DFT results

According to PET-MAD-S 1.6 (machine-learned potential), rhombohedral Pb4SnS4Se (R-3m) (remark: without LO-TO splitting) has a highest zone-center phonon frequency of 250 cm⁻¹.